{"compound": "trigonal ordered In0.5Ga0.5S0.75Se0.25", "space_group": "P3m1, no. 156", "method": "PET-MAD-S 1.6+D3(BJ) (machine-learned potential)", "remark": "without LO-TO splitting", "maximum zone-center phonon frequency (no LO-TO splitting) [cm-1]": 332}
{"compound": "tetragonal BaCuRuAs2", "space_group": "I-4m2, no. 119", "method": "PET-OMAD-S (machine-learned potential)", "V/N [A^3/atom]": 21}
{"compound": "K4AgAuP2", "space_group": "C2/m", "system": "C2/m order with 100% unlike pairs", "method": "r²SCANh", "calculated band gap [eV]": 1.8}
{"compound": "Ni2Al5", "space_group": "R-3m", "system": "-0.8% biaxial strain in the (0001) plane", "method": "LDA", "strain perpendicular to the (0001) plane [%]": 0.510}